| Formula | Symmetry | System | Theory | Remark | Result |
|---|---|---|---|---|---|
| Ge | #227 | ordered alloy with beryllium at a site fraction x = 1/16 on the germanium sublattice, Ge15Be (F-43m), uncharged cell, pure shear stress on (111) along [11-2], other stresses zero | r²SCAN | not checked against measurements; earlier instabilities weren't tested | ideal shear strength (first peak of the true stress) 6.38 GPa; engineering shear strain at the peak stress 35 %; change in the ideal shear strength from the pure host's 3.0 % |
| cubic MgAl2O4 | #227 | spinel structure, sheared along [1-10] on (111), with the other stress components free to relax | r²SCAN | this method missed its lab check; in r2SCAN an instability sets in before the peak | ideal shear strength (first peak of the true stress) 18.8 GPa; ratio of the ideal strength to the shear modulus 0.241 |
| CoFe | Pm-3m | in shear on (110) along [001], other stresses relaxed | GGA-PBEsol | this method missed its lab check; in PBEsol an instability sets in before the peak | ideal shear strength (first peak of the true stress) 20.7 GPa; ratio of the ideal strength to the shear modulus 0.142 |
| cubic NiSi2 | #225 | CaF2-type, under pure shear stress on (111) along [11-2] | r²SCAN | this method missed its lab check | ideal shear strength (first peak of the true stress) 13.8 GPa; ratio of the ideal strength to the shear modulus 0.335 |
| PtAl2 | Fm-3m | fluorite-type structure, in shear on (111) along [-1-12], other stresses relaxed | GGA-PBEsol | the same calculation in r2SCAN missed its lab check; in r2SCAN an instability sets in before the peak | ideal shear strength (first peak of the true stress) 2.51 GPa |
| cubic ZrN | #225 | relaxed (110)[1-10] shear, constant hydrostatic P = 8 GPa, stress and strain measured from the pressurized state | GGA-PBEsol | not checked against measurements; in r2SCAN an instability sets in before the peak | ideal shear strength (first peak of the true stress) 33.3 GPa; engineering shear strain at the peak stress 21 % |
| tetragonal CuAl2 | #140 | C16, [1-11](110) shear, all other σij = 0 | GGA-PBEsol | the same calculation in r2SCAN missed its lab check | ideal shear strength (first peak of the true stress) 6.85 GPa |
| CdTe | F-43m | in shear on (110) along [001], other stresses relaxed | r²SCAN | this method missed its lab check; the crystal gives way abruptly | ideal shear strength (first peak of the true stress) 5.00 GPa |
| orthorhombic HfO2 | #29 | polar orthorhombic phase (b < c < a), resolved shear on (001) in [010], other stresses zero | GGA-PBEsol | the same calculation in r2SCAN missed its lab check; the crystal gives way abruptly | ideal shear strength (first peak of the true stress) 8.97 GPa |
| orthorhombic ZrSi2 | #63 | C49 (axes c < a < b), (010)-plane shear along [001], relaxed shear with all other stresses zero | r²SCAN | this method missed its lab check | ideal shear strength (first peak of the true stress) 15.2 GPa; ratio of the ideal strength to the shear modulus 0.138 |
| Ru | Fm-3m | in shear on (001) along [110], other stresses relaxed | GGA-PBEsol | the same calculation in r2SCAN missed its lab check; in r2SCAN an instability sets in before the peak | ideal shear strength (first peak of the true stress) 38.0 GPa |
| hexagonal TaN | #189 | ε polymorph, slip plane (01-10), shear direction [0001], all other stresses zero | r²SCAN | this method missed its lab check; in r2SCAN an instability sets in before the peak | ideal shear strength (first peak of the true stress) 32.0 GPa; ratio of the ideal strength to the shear modulus 0.157 |
| monoclinic ZrO2 | #14 | baddeleyite structure, a < b < c, β = 99°, (011)[100] shear, all other stress components relaxed | RPBE | the same calculation in r2SCAN missed its lab check; the functionals may not fail in the same way | ideal shear strength (first peak of the true stress) 5.75 GPa |
| FeAl | Pm-3m | in shear on (112) along [-1-11], other stresses relaxed | r²SCAN | this method missed its lab check; a lower, probably false magnetic state was set aside; run without spin, though a magnetic state lies lower at the highest stress; in r2SCAN an instability sets in before the peak | ideal shear strength (first peak of the true stress) 15.9 GPa; ratio of the ideal strength to the shear modulus 0.173 |
| cubic GaSb | #216 | shear plane (111), shear direction [11-2], remaining stresses zero | RPBE | the same calculation in r2SCAN missed its lab check | ideal shear strength (first peak of the true stress) 3.39 GPa |
| InAs | F-43m | under a constant hydrostatic tension of 2 GPa, in shear on (111) along [11-2], other stresses relaxed, stress and strain counted from the hydrostatic state | GGA-PBEsol | not checked against measurements | ideal shear strength (first peak of the true stress) 3.49 GPa; engineering shear strain at the peak stress 35 % |